With DD-PBE0, we obtain for oxygen interstitial in a-In2O3 (remark: a learned potential made the glass; not checked against measurements; it may sooner change its charge at most sites; a lower hop is often missed) a standard deviation over sites of the lowest single-hop barrier (charge -2, the spare oxide ion moves on) of 0.44 eV and a standard deviation over sites of the lowest single-hop barrier (charge 0, the O-O bond passes to another pair of O) of 0.18 eV.

Calculations on interstitial H in amorphous In-Nb-O with an In/Nb atomic ratio of 5/1 with DFT-HSE06 (remark: a learned potential made the glass; not checked against measurements; in r2SCAN it would probably ionise first at some sites) yield a SD over sites of the lowest one-hop barrier, H moving among the metal atoms, q = -1 of 0.38 eV.

With DD-PBE0, we obtain for O-vacancy defect in an a-In-Ta-O film composition of In:Ta = 5:1 (atomic) (remark: a learned potential made the glass; not checked against measurements) a SD over sites of the lowest one-hop vacancy diffusion barrier, charge state +2 of 0.34 eV.

Calculations on chlorine substituting for oxygen in amorphous indium gallium zinc oxide (In:Ga:Zn = 4:2:3) with DFT-r2SCAN (remark: a learned potential made the glass; not checked against measurements; a lower hop is often missed; one hop doesn't show how mobile it is) yield a spread (standard deviation) across sites of the lowest one-hop diffusion barrier of Cl, charge +1 of 0.52 eV.

Calculations on a single H substituting for one O in amorphous In–W oxide of composition In:W = 14:1 with DD-PBE0 (remark: a learned potential made the glass; not checked against measurements; only 4 of 12 sites gave a value; in r2SCAN it would probably ionise first at some sites) yield a standard deviation over sites of the lowest single-hop barrier (charge +1, the O about the H rearrange) of 0.16 eV.

Calculations on interstitial H in amorphous In-Zn-O with an In/Zn atomic ratio of 1/3 with DD-PBE0 (remark: a learned potential made the glass; not checked against measurements) yield a site-to-site standard deviation of the minimum single-hop proton migration barrier to another O, q = +1 of 0.18 eV.

Calculations on interstitial H in amorphous In-Ti-O with an In/Ti atomic ratio of 5/1 with HSE06 (relaxed in HSE06) (remark: a learned potential made the glass; not checked against measurements; in r2SCAN it would probably ionise first at some sites) yield a SD over sites of the lowest one-hop barrier, H moving among the metal atoms, q = -1 of 0.32 eV.

With DFT-r2SCAN, we obtain for interstitial O in amorphous In-Ga-Zn oxide (In:Ga:Zn = 3:1:2) (remark: a learned potential made the glass; not checked against measurements; it may sooner change its charge at most sites; a lower hop is often missed) a standard deviation over sites of the lowest single-hop barrier (charge 0, the O-O bond passes to another pair of O) of 0.21 eV.